DFT results

Compound & Space group & Case & Theory & Result & experimental value \\
\hline
wurtzite MgS & P63mc & - & DFT-PBEsol & bulk elastic modulus 58 GPa & MgS (Fm-3m): bulk modulus 78.9 GPa \\
LiZn & Fd$\bar{3}$m, No. 227 & - & PET-OMat-S (machine-learned potential) & bulk elastic modulus 40 GPa & - \\
Y$_{2}$Pt$_{2}$AsSb & R3m, No. 160 & - & MACE-MPA-0 (machine-learned potential) & lowest zone-centre optic mode frequency (negative when imaginary) 50.58 cm^-1 & - \\
Ba8NBi4F & C2/m & +1% uniaxial strain along [001] & AM05 & calculated energy band gap 0.72 eV & - \\
AgInCuSn & Pm, No. 6 & - & PET-OMAD-S (machine-learned potential) & bulk elastic modulus 68 GPa & - \\
Ga3PAs2 & Cm & +2.4% uniaxial strain along [001] & HSE06@PBE & calculated energy band gap 1.14 eV & - \\
Ce2TiO6 & P-3m1 & - & DFT-PBE & calculated energy band gap 1.14 eV & - \\
InGa$_{2}$N$_{3}$ & P3m1, No. 156 & +1% biaxial strain in the (0001) plane & GLLB-SC & average electron effective mass 0.12 m_0 & - \\